- KLiAgCl$_3$ (space group P2$_1$/m, no. 11): r2SCAN+rVV10 mean electron mass 0.58 m_e
- GdFe$_6$Ga$_6$ (space group Immm, no. 71): r2SCAN electrons per atom (filled shells, Gd 5d) 2.6, band centre from the Fermi level (filled shells, Gd 5d) -2.81 eV, electrons per atom (filled shells, Gd 4f) 7.0, band centre from the Fermi level (filled shells, Gd 4f) -4.87 eV, electrons per atom (filled shells, Fe 3d) 6.7, band centre from the Fermi level (filled shells, Fe 3d) -2.48 eV
- C$_{24}$H$_{34}$Cl$_4$N$_2$O$_4$Ti (space group P$\bar{1}$, no. 2): r2SCAN+rVV10 field gradient Vzz (N) -2.94 ×10²¹ V/m², field gradient's asymmetry (N) 0.66, quadrupole coupling size (N) 1.45 MHz, highest NQR line (N) 1.33 MHz, field gradient Vzz (Ti) -7.20 ×10²¹ V/m², field gradient's asymmetry (Ti) 0.22
- La3ScAl2O9 (space group P-3m1): r2SCAN calculated least direct gap 3.90 eV